Computed values

At the r2SCAN+rVV10 level, a Si•(Si₂Ge) dangling bond near the HfO2/SiO2/Si0.75Ge0.25(001) interface with the Si0.75Ge0.25 held to the Si in-plane lattice (0.4 Å into the Si0.75Ge0.25 from interface 1, the upper (001) face of Si0.75Ge0.25 against SiO2, total charge 0, reaction: Si-H + H′2 → Si-H′ + HH′) (remark: one path at one site in one model; more than one step, with one saddle converged; the same calculation in HSE06 missed its lab check) shows a transition-state energy relative to the isolated neutral passivated site and gas-phase H2 of 2.38 eV.